Calculated properties

crystal  case  functional  calculated gap between filled and empty levels [eV]  net spin moment of the cell [μB]  largest spin moment on one atom [μB]
chalcopyrite BCuSe$_{2}$  substitutional Pt impurity at the Cu site (Pt$_\text{Cu}$), 1 out of 10  r2SCAN0  1.679  1  0.499